Simulation summary

Calculations on hydrogen in an interstitial position paired with hydrogen in an interstitial position in baddeleyite (ZrO2) (charge -1, spin 1/2, about C1 symmetry, nucleus: Zr with 7 O at 2.11 to 2.29 Å and 1 H at 2.40 Å, with the most spin) with DD-PBE0 on HSE06 geometries (remark: hardly checked against measurements for such a metal; this charge is never the stable one; much of the isotropic part may be the PAW potential's error; the isotropic part is numerically unsure by about 3 MHz; the orbital term is left out, and may be large; the isotropic part lacks core polarization) yield an isotropic ⁹¹Zr hyperfine coupling a of 69.7 MHz.